Calculated properties

compound; space group; lab value; method; remark; static dielectric constant
Ga₂AlP₃; No. 119; -; PBEsol; -; 12
NaBiZr₂O₆; No. 12; -; PBE; -; 17
NaI (sodium iodide); No. 225; static permittivity = 7.28 (NaCl structure, 288 K, at 1 MHz); PBE; -; 8
ScInO3; R3c; -; PBEsol; -; 16
GaAlIn2O6; R3; -; PBEsol; -; 14
NaLiTa₂O₆; No. 146; -; r2SCAN+D3(BJ); -; 16
ScCu₂InO₄; No. 164; -; LDA; doubtful; 11
rock-salt BaS; Fm-3m; static permittivity = 11.3; PBEsol; -; 15
Hf₂ZrSnO₈; No. 1; -; PBEsol; -; 19
α-PbO2-type SnO2; Pbcn; SnO2 (cassiterite, P42/mnm): static permittivity = 14 (natural mineral grains); PBEsol; doubtful; 13
ordered CsBr₀.₇₅Cl₀.₂₅; No. 229; -; PBEsol; -; 9
calcite calcium carbonate; -; static permittivity = 8 (calcite, 300 K); PBEsol; -; 9
KCl (muriate of potash); No. 221; KCl (sylvite, Fm-3m): static permittivity = 4.7; LDA; -; 7
ordered K₂Se₀.₂₅S₀.₇₅; No. 221; -; PBE; -; 6
MgTe (magnesium telluride); No. 216; MgTe (β, wurtzite, P63mc): static permittivity = 6.1; PBE; -; 8
alpha-gallium(III) phosphate; No. 152; static permittivity = 5.8 (alpha-quartz type, single crystal, in the basal plane, 298 K, clamped); PBEsol; -; 6
MgZnCl4; C2/m; -; PBE+D3(BJ); -; 7
SrCa₂AsBr₃; No. 123; -; PBEsol; doubtful; 12
YInH₆O₆; No. 174; -; PBEsol; -; 13
LaAlO₃ (lanthanum aluminium oxide); No. 140; LaAlO3 (perovskite): static permittivity = 24 (approximate); PBE; -; 30
Sr₂GaTaO₆ (strontium gallium tantalate); No. 87; Sr(Ga0.5Ta0.5)O3 (alloy, cubic): static permittivity = 26.9; PBEsol; -; 27
YAlO₃ (yttrium monoaluminate); No. 155; YAlO3 (Pnma): static permittivity = 16 (298 K); PBEsol; -; 18
K₂PdCl₄ (potassium chloropalladite); No. 123; -; PBEsol; -; 5
YAlScGaN₄; No. 8; -; r²SCAN; -; 22